First-principles data

SnHgCuAgSe4 in I-4 was studied in GGA-PBEsol, where its atomic volume equals 25.7 Å^3/atom.